First-principles data

KAc(NH2)4 (C2/c) | HSE06 | calculated bandgap: 3.8 eV
manganese tantalum sulfide (Mn₃Ta₂S₈) (Pbam) | r2SCAN | calculated bandgap: 0.0 eV
CsHg(SO4)2 (P-3) | HSE06 | calculated bandgap: 0.0 eV
C₄H₁₂CoO₉ (Cc) | HSE06 | calculated bandgap: 4.1 eV
NpS₂Cl₂ (C2/m) | HSE06 | calculated bandgap: 1.9 eV
TlMnZrS3 (Cmcm) | HSE06 | calculated bandgap: 0.0 eV
C₁₄H₁₉CrNO₂S₂ (P1̄) | r2SCAN+rVV10 | calculated bandgap: 2.3 eV
K2NiF4-type Sr₂RuO₄ | HSE06 | calculated bandgap: 0.0 eV